Calculated properties

Al3Se2 (space group R-3m) by HSE => near-Fermi-level density of states (DOS, window half-width ≈ 0.2 eV) 0.238 states/eV per atom
Ti2IrPtNi2Ga2 (space group P-4m2, tetragonal) by BLYP => near-Fermi-level density of states (DOS, window half-width ≈ 0.2 eV) 0.874 states/eV per atom